{"compound": "indium zinc oxide (amorphous, 2 In per 1 Zn)", "system": "In atom (bonded to 5 O; 3.28 Å from the defect) at interstitial H (charge +1; as a hydroxyl; nearest metals Zn at 2.3 Å, Zn at 2.4 Å, In at 2.7 Å, Zn at 2.9 Å and In at 2.9 Å)", "method": "HSE06 on r2SCAN geometries", "remark": "such values missed their lab check, which had only other elements; a learned potential made the glass", "nuclear quadrupole interaction constant C_Q(¹¹⁵In) [MHz]": 163}
{"compound": "indium zinc oxide (amorphous, 1 In per 1 Zn)", "system": "In atom (bonded to 5 O; 3.93 Å from the defect) at interstitial H (charge -1; as H on metal; nearest metals Zn at 1.6 Å, In at 2.0 Å, In at 2.7 Å, Zn at 2.7 Å and Zn at 2.8 Å)", "method": "HSE06 on r2SCAN geometries", "remark": "such values missed their lab check, which had only other elements; a learned potential made the glass; usually not the lowest form at this charge; includes a lasting rearrangement of the glass; the sign means little, as η is near 1", "nuclear quadrupole interaction constant C_Q(¹¹⁵In) [MHz]": 194}
{"compound": "amorphous In-Zn oxide (In:Zn = 5:1)", "system": "In atom (bonded to 6 O at 2.13 to 2.28 Å) (the lower in coupling of 2 such), defect-free, quenched sample 5", "method": "r2SCAN", "remark": "such values missed their lab check, which had only other elements; a learned potential made the glass", "nuclear quadrupole interaction constant C_Q(¹¹⁵In) [MHz]": 52, "quadrupolar asymmetry parameter η_Q": 0.62}
{"compound": "amorphous In-Ga-Zn oxide (In:Ga:Zn = 5:1:3)", "system": "In atom (bonded to 5 O; 3.24 Å from the defect) at interstitial H (charge -1; as H on metal; nearest metals Zn at 1.7 Å, In at 1.9 Å, Zn at 2.5 Å, Ga at 2.9 Å and In at 3.2 Å)", "method": "HSE06 on r2SCAN geometries", "remark": "such values missed their lab check, which had only other elements; a learned potential made the glass; usually not the lowest form at this charge", "nuclear quadrupole interaction constant C_Q(¹¹⁵In) [MHz]": -203}
{"compound": "amorphous indium gallium zinc oxide with an atomic ratio of In:Ga:Zn = 5:1:6", "system": "In atom (bonded to 5 O; 3.47 Å from the defect) at interstitial H (charge -1; as H on metal; nearest metals Zn at 1.6 Å, In at 2.0 Å, In at 3.3 Å, In at 3.3 Å and Zn at 3.4 Å)", "method": "LAK on r2SCAN geometries", "remark": "such values missed their lab check, which had only other elements; a learned potential made the glass; usually not the lowest form at this charge", "nuclear quadrupole interaction constant C_Q(¹¹⁵In) [MHz]": 246}
{"compound": "amorphous indium gallium zinc oxide with an atomic ratio of In:Ga:Zn = 1:4:1", "system": "In atom (bonded to 5 O; 3.93 Å from the defect) at an O vacancy (charge +2; the missing O was bonded to 3 Ga; nearest metals Ga at 2.4 Å, Ga at 2.7 Å, Ga at 2.9 Å, Ga at 3.3 Å and Ga at 3.5 Å)", "method": "HSE06 on r2SCAN geometries", "remark": "such values missed their lab check, which had only other elements; a learned potential made the glass", "nuclear quadrupole interaction constant C_Q(¹¹⁵In) [MHz]": 121}
{"compound": "amorphous indium gallium zinc oxide with an atomic ratio of In:Ga:Zn = 2:3:1", "system": "In atom (bonded to 6 O; 2.64 Å from the defect) at interstitial H (charge +1; as a hydroxyl; nearest metals Ga at 2.5 Å, In at 2.6 Å, Ga at 2.7 Å, In at 2.9 Å and Ga at 2.9 Å)", "method": "r2SCAN", "remark": "such values missed their lab check, which had only other elements; a learned potential made the glass; the sign means little, as η is near 1", "nuclear quadrupole interaction constant C_Q(¹¹⁵In) [MHz]": -348, "quadrupolar asymmetry parameter η_Q": 0.96}
{"compound": "indium zinc oxide (amorphous, 1 In per 3 Zn)", "system": "In atom (bonded to 5 O; 2.68 Å from the defect) at interstitial H (charge +1; as a hydroxyl; nearest metals Zn at 2.2 Å, Zn at 2.5 Å, In at 2.7 Å, In at 2.8 Å and Zn at 2.8 Å)", "method": "LAK on r2SCAN geometries", "remark": "such values missed their lab check, which had only other elements; a learned potential made the glass", "nuclear quadrupole interaction constant C_Q(¹¹⁵In) [MHz]": -224}